Simulation summary

## α-cristobalite SiO₂(101) surface with 4.9 single silanol groups per nm², band of the antisymmetric Si-O stretch of O bonded to two Si (one mode per cell) at the reacting site before the step O-SiMe3* + MoO2Cl2 → O-MoO2Cl* + SiMe3Cl (earlier: SiMe3(NMe2) binds at O-H and loses NMe2 as HNMe2), 1.6 nm² cell
rev-vdW-DF2 results
mean length of the bonds involved in the stretch: 1.640 Å